GeSe, two-dimensional structure / SevenNet-l3i5 (machine-learned potential) / mean in-plane Young's modulus of the sheet 20.75 N/m